{"compound": "tetragonal Br3CsSn", "method": "M06-2X", "calculated smallest valence-to-conduction band gap at the same k-point [eV]": 3.399}
{"compound": "HfO6Pb2Sn", "space_group": "Fm-3m, no. 225", "method": "HSE06", "calculated smallest valence-to-conduction band gap at the same k-point [eV]": 3.709, "harmonic mean of the directional hole effective masses [m_0]": 0.541}